When amorphous indium zinc oxide (In:Zn = 5:1 in atomic ratio) with interstitial oxygen (at a site where it rests at charge 0 as a peroxide ion, with O bonded to In at 2.13 Å, In at 2.21 Å, and O bonded to In at 2.14 Å, In at 2.33 Å, In at 2.63 Å) is calculated with HISS (remark: a learned potential made the glass; not checked against measurements, and a related check on crystals missed; a single hole may be bound too weakly; one site in one model), the defect correlation energy U_eff is -1.08 eV.